{"formula": "Au2PbP2", "sg": "Cmcm, orthorhombic", "case": "crystal structure from r2SCAN, cell edges a, c, b in order of increasing length", "xc": "hybrid DFT (HSE06)", "Sharvin conductance per unit area through the (001) plane [×10¹⁵ S/m²]": 0.438, "Sharvin conductance per unit area through the (100) plane [×10¹⁵ S/m²]": 0.503, "Sharvin conductance per unit area through the (010) plane [×10¹⁵ S/m²]": 0.379, "Sharvin conductance per unit area through the (110) plane [×10¹⁵ S/m²]": 0.506, "Sharvin conductance per unit area through the (101) plane [×10¹⁵ S/m²]": 0.508, "Sharvin conductance per unit area through the (011) plane [×10¹⁵ S/m²]": 0.442}
{"formula": "Bi adatom on free-standing monolayer 2H-MoS2", "xc": "r²SCAN+rVV10", "remark": "not checked against measurements", "E_form of the neutral state, Bi-rich limit (μ_Bi = bulk Bi) [eV]": 2.22}
{"formula": "silicon", "case": "C–Al complex (C_Si–Al_Si), charge -1, C3v symmetry, local vibrational mode: the highest of 2, 2-fold degenerate", "xc": "HSE06 at r²SCAN's lattice", "harmonic vibrational frequency (64-site supercell, single k-point) [cm-1]": 644}
{"formula": "SiO2 on Si(110)", "case": "Si atom (bonded to 4 O at 1.60 to 1.63 Å; 5.1 Å into the amorphous SiO2 from the interface) in a stack", "xc": "hybrid DFT (HSE06)", "remark": "one small model of the interface", "ground-state IAO charge of Si [e]": 1.86}
{"formula": "AuAl2", "sg": "Fm-3m", "case": "interstitial H, most stable site, H next to 1 Au and 2 Al, H taken from H2 gas", "xc": "DFT (r2SCAN)", "remark": "not checked against measurements", "solution energy E_sol excluding zero-point energy [eV]": 1.03, "solution energy E_sol including zero-point energy [eV]": 1.07}
{"formula": "the gas-phase dissociative electron attachment e⁻ + n-C5H12 → nBu⁻ + CH3", "case": "parent molecule: pentane", "xc": "CCSD(T)//ωB97X-D3(BJ)", "remark": "not checked against measurements", "0 K thermochemical threshold energy [eV]": 3.75}
{"formula": "hydrogen-terminated Ge(110) surface", "case": "reaction SiH2Cl2(g) + H* → SiHCl2* + H2(g) (exchange with a surface group; the two bonds swap partners) at a surface Ge atom, 1.36 nm² surface cell", "xc": "rev-vdW-DF2//r²SCAN+rVV10", "remark": "not checked against measurements", "energy of adsorption before reaction, with negative values for bound states [eV]": -0.22, "reaction energy with both reactants and products at infinite separation [eV]": -0.38, "energy change from separated reactants to products still adsorbed on the surface [eV]": -0.42, "E_des of the gaseous product [eV]": 0.05}
{"formula": "SiCl2N(CH3)2* → SiClN(CH3)2* + Cl* on the Si-terminated C54-TiSi2(111) surface", "xc": "harmonic transition-state theory on optB88-vdW//rev-vdW-DF2", "remark": "the same calculation in rev-vdW-DF2 missed its lab check on barriers", "base-10 logarithm of the forward reaction rate constant in s⁻¹ at 200 °C": 6.0, "base-10 logarithm of the forward reaction rate constant in s⁻¹ at 300 °C": 7.1, "base-10 logarithm of the forward reaction rate constant in s⁻¹ at 400 °C": 7.9, "log₁₀(k_−1/s⁻¹), reverse step, per site with θ = 1 for each reacting adsorbate, T = 300 °C": 10.1}
{"formula": "O vacancy near the amorphous Al2O3/β-Ga2O3(-201) interface", "case": "3.1 Å into the amorphous Al2O3 from interface 1, total charge +1, reaction: H in the O vacancy → the vacancy + H on a nearby anion", "xc": "hybrid DFT (HSE06)", "remark": "one path at one site in one model; not checked against measurements", "reverse barrier [eV]": 0.18}
{"formula": "polar orthorhombic (Pca21) Hf0.5Zr0.5O2 with In on 3.12% of the cation sites and Ta on 3.12% of the cation sites", "case": "zero stress, single Hf15Zr15InTaO64 SQS, single domain, axis 1 ∥ long axis, axis 3 ∥ P (fluorite reference)", "xc": "DFT (r2SCAN)", "remark": "not checked against measurements", "second-order elastic constant C44 [GPa]": 90, "second-order elastic constant C55 [GPa]": 86, "second-order elastic constant C66 [GPa]": 127}
{"formula": "α-quartz silica", "case": "vacancy–Sn complex (V_O–Sn_Si), charge +1, spin 1/2, about C1 symmetry, nucleus: O with 1 Si at 1.60 Å and 1 Sn at 1.93 Å, 1.93 Å from the atom with the most spin", "xc": "hybrid DFT (HSE06)", "remark": "this charge is never the stable one", "smallest-magnitude principal value of the ¹⁷O hyperfine tensor [MHz]": -51.9, "oxygen-17 hyperfine interaction tensor eigenvalue with the middle absolute value [MHz]": -52.5, "¹⁷O principal hyperfine coupling constant (largest in magnitude) [MHz]": -86.9, "core-polarization contribution to the ¹⁷O isotropic hyperfine coupling constant [MHz]": 8.13}
{"formula": "Si–O bond cleavage in SiF3-OAs(OH)2 (a cluster model of As-doped oxide) by HF2⁻ in aqueous solution", "case": "plus 3 explicit H2O, etchant conc. 1 M, proceeding associatively", "xc": "r²SCAN-D4/SMD//B3LYP-D4", "remark": "this method missed its lab check; the change with temperature is unreliable", "log₁₀(k_TST/s⁻¹) per bond (80 °C, [etchant] = 1 M)": 8.5}
{"formula": "aluminum nitride", "case": "Pb substituting for Al (Pb_Al), N_defect = 1e20 cm^-3, charge state +1, free-carrier scattering omitted", "xc": "HSE06 (partly with r²SCAN force constants) + T-matrix and Boltzmann transport", "remark": "the same calculation in r2SCAN missed its lab check on dopants that give free carriers; from a small supercell, whose images affect the defect strongly", "mean inverse phonon lifetime at 2 THz from the defect mass difference alone [ns⁻¹]": 11, "mean inverse phonon lifetime at 3 THz from the defect mass difference alone [ns⁻¹]": 260, "mean inverse phonon lifetime at 4 THz from the defect mass difference alone [ns⁻¹]": 440, "mean inverse phonon lifetime at 6 THz from the defect mass difference alone [ns⁻¹]": 80, "mean inverse phonon lifetime at 8 THz from the defect mass difference alone [ns⁻¹]": 57, "mean inverse phonon lifetime at 12 THz from the defect mass difference alone [ns⁻¹]": 77}
{"formula": "gas-phase dissociative ionization e⁻ + Te(tBu)2 → Te(tBu)⁺ + tBu + 2 e⁻", "xc": "B2GP-PLYP-D3(BJ)//ωB97X-D3(BJ)", "remark": "not checked against measurements", "0 K thermochemical threshold energy [eV]": 9.83}
{"formula": "aminated (001) facet of monoclinic HfO2 with bridge sites occupied by NH2 at 3.8 groups/nm² and OH at 3.8 groups/nm²", "case": "reaction N-H* + SiMe3(NMe2) → N-SiMe3* + HNMe2 (SiMe3(NMe2) = (dimethylamino)trimethylsilane), 1.06 nm² supercell", "xc": "r²SCAN+rVV10", "remark": "not checked against measurements; the slab has a lower form", "reaction energy before product desorption, relative to the separated reactants [eV]": -0.67, "reaction energy to the fully separated products, referenced to the separated reactants [eV]": -0.28, "product desorption energy [eV]": 0.40}
{"formula": "reaction Mo((CH3)3CN)2(N(CH3)2)2* → Mo((CH3)3CN)2(N(CH3)2)* + N(CH3)2* on Mo(110) precovered with 24.0 B per nm²", "case": "surface cell area 1.75 nm²", "xc": "harmonic transition-state theory on rev-vdW-DF2", "remark": "this method missed its lab check on clean surfaces' barriers; the search may have missed a lower arrangement of the layer; may be too fast, as any rise to the separated fragments isn't counted", "base-10 logarithm of the forward reaction rate constant in s⁻¹ at 200 °C": 8.6, "base-10 logarithm of the forward reaction rate constant in s⁻¹ at 300 °C": 9.4, "base-10 logarithm of the forward reaction rate constant in s⁻¹ at 400 °C": 9.9, "log10 of the fraction of gas-phase collisions with the surface that lead to reaction at 300 °C": 0.0}
{"formula": "amorphous Ga-Zn oxide (Ga:Zn = 1:1)", "case": "Zn atom (bonded to 4 O; 3.74 Å from the defect) at interstitial H (charge -1; as H on metal; nearest metals Ga at 1.6 Å, Zn at 2.4 Å, Ga at 3.0 Å, Ga at 3.2 Å and Zn at 3.3 Å)", "xc": "DFT (r2SCAN)", "remark": "such values missed their lab check; a learned potential made the glass; usually not the lowest form at this charge", "QCC C_Q for Zn-67 [MHz]": 24.9, "quadrupole asymmetry parameter η": 0.45}
{"formula": "the reaction RhF2* + H* → RhF* + HF* on Al/Rh-terminated RhAl(110)", "xc": "rev-vdW-DF2", "remark": "this method puts whole depositions too far uphill", "energy of reaction with all species adsorbed separately [eV]": 1.25}
{"formula": "gaseous Ru(allyl)I(CO)", "case": "name: (allyl)(carbonyl)iodoruthenium", "xc": "B2GP-PLYP-D3(BJ)//ωB97X-D3(BJ)", "remark": "not checked against measurements; probably a little low, as the bonds to iodine come out too short", "EA_vert [eV]": 0.90, "anion VDE [eV]": 3.09}
{"formula": "O at the Σ3(112)[1-10] symmetric tilt GB in fcc Rh", "case": "number of solute atoms per unit GB area = 1.41 nm⁻²", "xc": "RPBE", "remark": "the same calculation in r2SCAN missed its lab check", "strongest-binding-site segregation energy, relative to the most stable site in bulk Rh (negative if bound) [eV]": -0.90}
{"formula": "AlI3 adsorbed on Al/Ni-terminated NiAl(110) precovered with 12.8 Al per nm²", "case": "0.94 nm² cell", "xc": "r²SCAN+rVV10//rev-vdW-DF2", "remark": "the same calculation in rev-vdW-DF2 missed its lab check on clean surfaces; it may split as it lands", "change in adsorption energy relative to the clean surface (positive = weaker binding) [eV]": 0.41}
{"formula": "Al/Pd-terminated B20 PdAl(100) with a flat, clean surface", "case": "cut with its top layer 0.96 Å above the next (Al/Pd) layer, primitive surface cell", "xc": "DFT (r2SCAN)", "remark": "not checked against measurements; leaves out conduction by topological surface states", "interband reflection probability of electrons": 0.30}
{"formula": "Ce-substituted ZrO2 with the tetragonal P42/nmc structure and an Ce cation fraction of 6.25%", "case": "film constrained in plane to the (001) net of the polar phase, biaxially strained by -3%, own lowest-energy orientation, alloy modeled by one Zr30Ce2O64 SQS", "xc": "DFT (LDA)", "remark": "not checked against measurements", "shortest pseudocubic lattice parameter [angstrom]": 4.892, "pseudocubic lattice parameter b_pc, with a_pc ≤ b_pc ≤ c_pc [angstrom]": 5.072, "largest pseudocubic lattice parameter [angstrom]": 5.168}
{"formula": "dimolybdenum carbide", "sg": "Pbcn, orthorhombic", "case": "Co substituting for Mo (Co_Mo)", "xc": "optB86b-vdW on r²SCAN geometries", "remark": "not checked against measurements", "solution energy of Co relative to bulk Co and bulk Mo [eV]": 1.11}
{"formula": "CH3NH2* dissociation into CH3* and NH2* on Ni(111)", "xc": "optB88-vdW//rev-vdW-DF2", "remark": "the same calculation in rev-vdW-DF2 missed its lab check", "reaction barrier measured from the adsorbed reactant [eV]": 1.85, "E_TS − E(gas-phase reactant) [eV]": 0.67}
{"formula": "β-Si3N4 (0001) surface with NH2 and NH densities of 6.0 and 6.0 nm⁻², respectively", "case": "reaction N-H* + Ru(EtCp)(dmpd) → N-Ru(EtCp)* + Hdmpd (first ligand exchange; dmpd = 2,4-dimethylpentadienyl), 1.50 nm² surface cell", "xc": "r²SCAN+rVV10", "remark": "not checked against measurements", "energy of adsorption before reaction, with negative values for bound states [eV]": -0.73, "reaction energy with both reactants and products at infinite separation [eV]": 1.28, "reaction energy at the most stable site found, from separated reactants to separated products [eV]": 1.16, "energy change from separated reactants to products still adsorbed on the surface [eV]": 0.62, "E_des of the gaseous product [eV]": 0.66}
{"formula": "gas-phase dissociation Al(vinyl)Cl⁺ → AlCl + C2H3⁺", "xc": "ωB97M-V//ωB97X-D3(BJ)", "remark": "not checked against measurements", "dissociation energy at 0 K [eV]": 3.25}
{"formula": "Ir(111) with 1/4 ML of substitutional Ag in the topmost layer", "xc": "DFT (PBEsol)", "remark": "the added element's arrangement is assumed", "work function [eV]": 5.40}
{"formula": "TiN (100), bare", "case": "reaction Ru(EtCp)(dmpd) → Ru(dmpd)* + EtCp* (Ru(EtCp)(dmpd) = (2,4-dimethylpentadienyl)(ethylcyclopentadienyl)ruthenium) at a full inhibitor layer of acetylacetone (enol) (bound by Hacac → C5H7O2* + ½ H2; 3.4 per nm²), surface cell area 1.78 nm², p = 10 Pa", "xc": "transition-state theory on r²SCAN+rVV10", "remark": "not checked against measurements; a surface atom is drawn up, over an unknown barrier; from a constrained structure, not a true saddle; its electronic state is in doubt; with estimated vibrations", "E_a(from adsorbed state, 250 °C) in the Arrhenius rate law [eV]": 5.28, "log10 of the frequency factor for reaction of the adsorbed molecule in s⁻¹ at 250 °C": 13.9, "log10[k(250 °C)/s⁻¹] for the adsorbed precursor state reacting": -37.0, "log10 of the reaction probability at 250 °C": -51.1}
{"formula": "tungsten disilicide", "sg": "I4/mmm, tetragonal", "case": "Mg substituting for W (Mg_W), element-rich limits at μ_i = μ_i(pure element) or where a vacancy formation energy reaches zero, other compounds neglected", "xc": "PBEsol on r²SCAN geometries", "remark": "not checked against measurements; may not be converged with the cell's size", "defect formation energy of dissolved Mg, W-rich chemical potentials, bulk Mg reference [eV]": 2.97, "defect formation energy of dissolved Mg, Si-rich chemical potentials, bulk Mg reference [eV]": 1.63}
{"formula": "O vacancy near the interface between monoclinic HfO2(001) and amorphous SiO2, HfO2 on top", "case": "3.4 Å into the monoclinic HfO2 from interface 1, at a site bonded to 3 Hf, Fermi level at the VBM of monoclinic HfO2, against O2 molecules", "xc": "DFT (r2SCAN)", "remark": "one site in one model; the defect moves or rebonds away from this site; not checked against measurements", "defect formation energy E_f for q = +2 [eV]": -0.60}
{"formula": "antipolar orthorhombic (Pbca) HfO2 with Sr on 6.25% of the cation sites and compensating vacancies on 3.12% of the O sites, with the dopants filling adjacent cation planes in turn, normal to the polar phase's b axis", "case": "stress-free, Hf30Sr2O62 cell", "xc": "DFT (r2SCAN)", "remark": "not checked against measurements", "energy difference from the polar Pca2_1 phase, E − E(Pca2_1) [meV per formula unit]": -21.5}